Task: estimate the r²SCAN+rVV10 with HSE06 band edges result for RbNdSe2(0001) with a trigonal lanthanum oxide (0001) overlayer (remark: 4f levels left out).
Answer: valence offset (film less substrate) -4.46 eV and conduction offset (film less substrate) -1.70 eV

Q: What does r²SCAN give for a substitutional Se impurity (Ge or Si site) at the Ge-on-Si(001) interface (0.84×10¹⁴ per cm²)?
A: The segregation energy (from the interior of Si) is 0.08 eV and the segregation energy (from the interior of Ge) is -0.09 eV.

Q: What does r²SCAN give for ErGa2 on 6H-SiC(000-1)?
A: The interface energy is 1.59 J/m².

Q: What does HSE06 + SOC give for MgTe/InSb on InSb(110)?
A: The hole barrier from the first layer into the second is -1.501 eV, the calculated first layer's gap is 2.893 eV and the calculated second layer's gap is 0.077 eV.